Computed values

crystal  symmetry  case  theory  remark  result
hydroxylated monoclinic ZrO2 (-111) surface with a bridging OH density of 4.5 nm⁻²  -  reaction O-H* + MoCl5 → O-MoCl4* + HCl at a full inhibitor layer of (dimethylamino)trimethylsilane (bound by SiMe3(NMe2) + H* → SiC3H9* + C2H7N; 3.0 per nm²), supercell area 1.33 nm², p_gas = 10 Pa  transition-state theory on optB88-vdW//r2SCAN+rVV10  not checked against measurements; a surface atom is drawn up, over an unknown barrier; from a constrained structure, not a true saddle; other bonds change too; with estimated vibrations  log₁₀ of the net reaction rate per surface site (s⁻¹) at 250 °C, side reactions ignored -20.4; log₁₀ of the net reaction rate per surface site (s⁻¹) at 400 °C, side reactions ignored -15.9; log₁₀ of the net reaction rate per surface site (s⁻¹) at 550 °C, side reactions ignored -13.0
Mo(C6H6)(CO)* dissociation into Mo(CO)* and C6H6* on Mo(110)  -  -  harmonic transition-state theory on r2SCAN+rVV10//rev-vdW-DF2  the same calculation in rev-vdW-DF2 missed its lab check on barriers; close to its periodic image, so may depend on the cell's size  base-10 logarithm of the forward reaction rate constant in s⁻¹ at 200 °C 4.0; base-10 logarithm of the forward reaction rate constant in s⁻¹ at 300 °C 5.6; base-10 logarithm of the forward reaction rate constant in s⁻¹ at 400 °C 6.8; lg(k_rev/s⁻¹) at 300 °C, site-normalised, unit coverages 9.6
2H Cu3Al martensite  -  axes labelled so that a is shorter than b  DFT-r2SCAN  not checked against measurements  ballistic conductance per unit area across the (001) plane 0.933 ×10¹⁵ S/m²; ballistic conductance per unit area across the (100) plane 1.05 ×10¹⁵ S/m²; ballistic conductance per unit area across the (010) plane 0.942 ×10¹⁵ S/m²; ballistic conductance per unit area across the (110) plane 0.997 ×10¹⁵ S/m²; ballistic conductance per unit area across the (101) plane 1.01 ×10¹⁵ S/m²; ballistic conductance per unit area across the (011) plane 0.959 ×10¹⁵ S/m²
calcium–tin neutral-atom pair in isolation  -  zero of energy at infinitely separated atoms, lowest electronic state obtained  scalar-relativistic PBE0  not checked against measurements  two-body interaction energy at 0.25 Å separation 10314.3 eV; two-body interaction energy at 0.3 Å separation 6788.1 eV; two-body interaction energy at 0.35 Å separation 4576.5 eV; two-body interaction energy at 0.4 Å separation 3213.5 eV; two-body interaction energy at 0.45 Å separation 2332.2 eV; two-body interaction energy at 0.5 Å separation 1743.2 eV
fully NH-covered TiN(111), with NH on the N sites that continue the bulk lattice  -  Cl atom (in ClMoO2; bonded to Mo; accepting 2 H bonds from N) of the adsorbed product of the step N-H* + MoO2Cl2 → N-MoO2Cl* + HCl, coverage = 1.08/nm2  RPBE ΔSCF on r2SCAN+rVV10 geometries  its lab check passed, but had no case like this; an idealized termination; the product may have lower forms  Cl 2p3/2 BE (vs. EF, one-point calibration to experiment) 199.51 eV
4H-SiC (P63mc) with B on 2.08% of the C sites (1.0×10²¹ cm⁻³)  -  periodic array of neutral dopants, site beside 4 Si (quasi-cubic), at the undoped r2SCAN lattice, site symmetry 3m, no spin-orbit coupling  LAK on r2SCAN geometries  not checked against measurements; another form is close in energy, and other methods may prefer it  change in energy on doping of the lowest minority-spin level arising from the splitting of the conduction band edge 0.025 eV; spectral weight (SW) of the lowest-energy minority-spin level arising from CBM splitting 63 %; doping-induced shift of the second-lowest level of the split conduction band edge (minority spin) 0.113 eV; spectral weight of the second-lowest CBM-derived level (minority spin) 24 %; shift on doping of the third-lowest level into which the conduction band edge splits (minority spin) 0.206 eV; spectral weight of the third-lowest level into which the conduction band edge splits (minority spin) 12 %
Si dangling bond (backed by two O and one Ge) near the interface of SiO2 on Ge(001)  -  1.1 Å into the amorphous SiO2 from interface 2, total charge 0, reaction: Si• + HF → Si-F + H  LC-ωPBE  one path at one site in one model; the released atom ends up bonded, not free; not checked against measurements  energy barrier from the initial state to the transition state 0.41 eV
amorphous Ga-Zn-O with Ga:Zn = 2:1  -  Ga atom (bonded to 4 O; 3.90 Å from the defect) at interstitial H (charge -1; as a hydroxyl; nearest metals Ga at 2.5 Å, Ga at 2.5 Å, Zn at 2.9 Å, Ga at 3.0 Å and Ga at 3.2 Å)  LAK on r2SCAN geometries  such values missed their lab check; a learned potential made the glass; metals trap two of the electrons, and in HSE06 such forms are almost never as stable as charge +1; includes a lasting rearrangement of the glass  ⁷¹Ga quadrupolar coupling constant C_Q 24.3 MHz
dissociation of adsorbed EtCpH into adsorbed EtCp and H on Ru(0001)  -  EtCpH: 1-ethylcyclopentadiene  optB88-vdW//rev-vdW-DF2  not checked against measurements  ΔE of reaction with adsorbates at infinite separation -0.66 eV
CsCl-type RhAl(110) / 4 atomic planes of rock-salt TiN(001) / CsCl-type RhAl(110) junction  -  stack listed bottom to top, 7:10:7 surface unit cells, maximum strain 1%, twist between close-packed rows of successive crystals 9° then 9°  DFT-r2SCAN  an idealized interface  interlayer spacing at the bottom RhAl/TiN interface 2.51 Å; minimum Al-N distance at the interface between the lower RhAl and the TiN 2.11 Å; minimum Al-Ti distance at the interface between the lower RhAl and the TiN 2.86 Å; minimum Rh-N distance at the interface between the lower RhAl and the TiN 2.24 Å; minimum Rh-Ti distance at the interface between the lower RhAl and the TiN 2.45 Å
CH3CH(CH3)NCH2/Ni(111)  -  -  rev-vdW-DF2  this method missed its lab check on binding energies  adsorption Gibbs free energy ΔG_ads(T, p) at T = 200 °C and p = 10 Pa, harmonic approximation -0.11 eV; adsorption Gibbs free energy ΔG_ads(T, p) at T = 300 °C and p = 10 Pa, harmonic approximation 0.17 eV; adsorption Gibbs free energy ΔG_ads(T, p) at T = 400 °C and p = 10 Pa, harmonic approximation 0.45 eV
amorphous In-Ga-Zn oxide (In:Ga:Zn = 3:1:2)  -  O atom (bonded to 1 In, 1 Ga and 2 Zn; 3.18 Å from the defect) at interstitial H (charge -1; as H on metal; nearest metals In at 1.8 Å, Ga at 2.2 Å, Zn at 2.3 Å, In at 3.1 Å and In at 3.3 Å)  HSE06 on r2SCAN geometries  such values missed their lab check; a learned potential made the glass; usually not the lowest form at this charge  C_Q (e²qQ/h) of ¹⁷O 2.60 MHz
amorphous In-Ga-Zn oxide (In:Ga:Zn = 4:2:3)  -  O atom (neighbours Ga at 1.92 Å (which has 3 O), Ga at 1.92 Å (4 O), Zn at 1.99 Å (4 O), In at 2.36 Å (6 O); 2.85 Å from the defect) at an O vacancy holding one H (charge -1; as H on metal; the missing O was bonded to 1 In, 1 Ga and 2 Zn; nearest metals Ga at 1.7 Å, Zn at 2.1 Å, In at 2.5 Å, Zn at 2.9 Å and Zn at 3.5 Å)  r2SCAN ΔSCF  not checked against measurements; a learned potential made the glass; it may ionize in a larger cell; metals trap two of the electrons, and in HSE06 such forms are almost never as stable as charge +1; without the cell's charged background, about 0.2 eV higher per unit of positive charge  ΔEB(O 1s) with respect to the pristine-film O average 0.60 eV
interstitial hydrogen near the interface of a pseudomorphic Si0.5Ge0.5 layer on Si(001)  -  1.4 Å into the Si0.5Ge0.5 from interface 1, bonded to 1 Ge + 1 Si at charge +1, bonded to 1 Si at charge -1, Fermi level at the VBM of Si0.5Ge0.5, against H2 molecules  DFT-r2SCAN  one site in one model; not checked against measurements  formation energy for a defect charge of 0 1.72 eV; formation energy for a defect charge of -1 1.56 eV
1,3-dimethylimidazol-2-ylidene adsorbed on 4H-SiC(0001), with one OH on each top Si atom  -  molecularly adsorbed at 1.02 per nm²  r2SCAN+rVV10  an idealized termination; at best metastable, as a reacted form is lower in r2SCAN+rVV10  min. d(C–H), adsorbate C to surface H 1.69 Å
gaseous CH3NC(CH3)NCH2  -  -  ωB97M-V//ωB97X-D3(BJ)  not checked against measurements  adiabatic electron affinity 0.12 eV
amorphous InGaZnO4 bearing 6.9 OH groups per square nanometer  -  surface O atom (bonded to Ga and In, and to Ga of the adsorbate; 0.4 Å below the adsorbate-free surface's top heavy atom) beside the adsorbed product of the step O-GaMe2* + H2O → O-GaMe(OH)* + CH4 (earlier: GaMe3 binds at O-H and loses Me as CH4), coverage = 0.86/nm2  PBEsol ΔSCF on r2SCAN+rVV10 geometries  its lab check passed, but had no case like this; one small patch, and a learned potential made the glass; the surface is metastable, as it has a lower form; the product may have lower forms  EB(O 1s) (adsorbate-free surface E_vac = 0, calibrated to one experimental line) 535.11 eV; O 1s relative binding energy (substrate line set to zero) 0.47 eV
Si0.5Ge0.5(100), with OH on each dimer's Si and H on its Ge, on alternate sides of the row, after replacing 3.3 OH per nm² by F  -  removal of one surface atom as SiF(g), cell area 1.23 nm²  rev-vdW-DF2//r2SCAN+rVV10  not checked against measurements; an upper bound; one random arrangement of the alloy  energy cost of removal at the easiest site found, with any ligands abstracted from the surface 5.03 eV
TaF5(ads) on clean Cu(111)  -  molecularly adsorbed at 1.14 per nm²  rev-vdW-DF2  -  min. d(Ta–Cu), adsorbate Ta to surface Cu 3.18 Å
amorphous HfO2 with 6.7 OH groups per square nanometer  -  reaction O-H* + ZrCl4 → O-ZrCl3* + HCl (first ligand exchange), surface supercell of 1.19 nm²  rev-vdW-DF2//r2SCAN+rVV10  r2SCAN+rVV10 missed its lab check on barriers; one patch of a glass that a learned potential made; the saddle may be that of another motion  transition-state energy relative to the adsorbed state 1.13 eV; relative energy of the transition state (zero = separated reactants) -1.16 eV; Eb,rev referenced to the adsorbed products 0.02 eV; energetic span of the reaction path, desorption included (largest rise from any state to a later one) 1.13 eV
iridium  Fm-3m  freestanding (100) thin film (t = 0.77 nm), 4 atomic layers thick, top surface covered by an ordered chlorine overlayer at 6.7 atoms nm⁻²  PBEsol on rescaled r2SCAN geometries  not checked against measurements  adsorption energy per Cl atom relative to ½ Cl2 (negative = bound, no ZPE) -2.14 eV
the reaction CH3NH2* → CH3NH* + H* on Si-terminated TaSi2(10-12)  -  -  rev-vdW-DF2  this method missed its lab check  reaction barrier measured from the adsorbed reactant 0.96 eV; transition-state energy relative to the gas-phase reactant -0.09 eV
amorphous Al2O3 surface bearing 7.2 OH groups per nm²  -  reaction O-H* + AlMe2(OiPr) → O-AlMe2* + iPrOH (AlMe2(OiPr) = isopropoxodimethylaluminium) at a full inhibitor layer of aniline (bound by aniline + OH* → C6H6N* + H2O; 4.5 per nm²), supercell area 1.11 nm², p_gas = 10 Pa  transition-state theory on HSE06-D3(BJ)//r2SCAN+rVV10  not checked against measurements; a higher saddle may lie on the way; one patch of a glass that a learned potential made; the slab has a lower form; with estimated vibrations  log₁₀ of the net reaction rate per surface site (s⁻¹) at 150 °C, side reactions ignored -31.1; log₁₀ of the net reaction rate per surface site (s⁻¹) at 250 °C, side reactions ignored -25.7; log₁₀ of the net reaction rate per surface site (s⁻¹) at 350 °C, side reactions ignored -22.0
C2H6_ad → 2 CH3_ad on Co/Si-terminated CoSi(100)  -  -  RPBE//rev-vdW-DF2  -  transition-state energy relative to the gas-phase reactant 2.56 eV
LaIrSi  P213  r2SCAN structure  r2SCAN + spin-orbit coupling + Boltzmann transport with a constant mean free path  not checked against measurements  transverse orbital magnetoresistance Δρ/ρ at Bλ = 100 T nm (averaged over three axes) 1.0 %; transverse orbital magnetoresistance Δρ/ρ at Bλ = 1000 T nm (averaged over three axes) 41 %; orbital Δρ/ρ (B ∥ I, three-axis average, Bℓ = 100 T nm) 0.30 %; orbital Δρ/ρ (B ∥ I, three-axis average, Bℓ = 1000 T nm) 5.8 %
the gas-phase ion-pair formation e⁻ + BHMeCl → BHCl⁺ + CH3⁻ + e⁻  -  -  ωB97M-V//ωB97X-D3(BJ)  not checked against measurements  thermodynamic threshold energy at 0 K 11.97 eV
gas-phase dissociative electron attachment e⁻ + ReO2(OMe) → ReO2⁻ + OCH3  -  -  PBE0-D3(BJ)//ωB97X-D3(BJ)  not checked against measurements  thermodynamic threshold energy at 0 K 2.26 eV
silicon  -  Be substitutional, charge state -1, total spin 1/2, approximate point group C3v  DFT-HSE06  probably depends on the cell's size  combined contribution of all beryllium atoms to the net spin magnetisation 0.12 electrons; combined contribution of all silicon atoms to the net spin magnetisation 0.88 electrons
Mo at the Σ9 (114)[1-10] symmetric tilt grain boundary in bcc W  -  one solute atom per 0.85 nm²  DFT-r2SCAN  only its sign was checked against measurements  free-surface minus interface segregation energy per solute atom (Rice-Wang, negative = embrittling), with the most stable site on either fracture surface -0.33 eV; ΔW_sep per unit area with the solute on its preferred fracture surface, at the most stable site -0.06 J/m²
dissociative electron attachment to gas-phase RuCl2(CO) producing RuCl2⁻ and CO  -  -  ωB97M-V//ωB97X-D3(BJ)  not checked against measurements  thermodynamic threshold energy at 0 K -1.61 eV
gas-phase reaction Ti(CH2SiMe3)Cl3 → TiCl3 + CH2SiMe3  -  -  r2SCAN-D4//PBE0-D3(BJ)  -  bond dissociation enthalpy at 298 K 240.5 kJ/mol
the gas-phase oxidative addition Rh(EtCp)(CO) + SiH4 → RhH(EtCp)(SiH3)(CO)  -  -  ωB97M-V//ωB97X-D3(BJ)  this method missed its lab check on transition metals' reaction enthalpies  heat of reaction ΔH at 298 K -202.1 kJ/mol; reaction Gibbs energy ΔrG at 100 °C and 1 bar -142.7 kJ/mol; reaction Gibbs energy ΔrG at 200 °C and 1 bar -126.7 kJ/mol; reaction Gibbs energy ΔrG at 300 °C and 1 bar -110.9 kJ/mol; reaction Gibbs energy ΔrG at 400 °C and 1 bar -95.3 kJ/mol